Computed values

According to r²SCAN, a Pd-on-B substitution in Al₇BN₈ (Cm, no. 8) (an ordered alloy) (remark: this charge state isn't settled) has a closest palladium–nitrogen distance, charge state 0 of 2.12 angstrom, an off-center distance of the Pd dopant, charge state 0 of 0.11 angstrom, a closest palladium–nitrogen distance, charge state -1 of 2.18 angstrom and an off-center distance of the Pd dopant, charge state -1 of 0.19 angstrom. At the DD-RSH-CAM level, a Pd-on-Ga substitution in ordered Ga₀.₁₂₅Al₀.₈₇₅N (Cm, no. 8) (an ordered alloy) shows a closest palladium–nitrogen distance, charge state -1 of 2.12 angstrom, an off-center distance of the Pd dopant, charge state -1 of 0.05 angstrom, a closest palladium–nitrogen distance, charge state -2 of 2.16 angstrom, an off-center distance of the Pd dopant, charge state -2 of 0.23 angstrom, a closest palladium–nitrogen distance, charge state -3 of 2.19 angstrom and an off-center distance of the Pd dopant, charge state -3 of 0.38 angstrom. At the r²SCAN level, a Pd interstitial defect in ordered Sc₀.₁₂₅Al₀.₈₇₅N (Cm, no. 8) (an ordered alloy) shows a closest palladium–nitrogen distance, charge state -2 of 2.14 angstrom.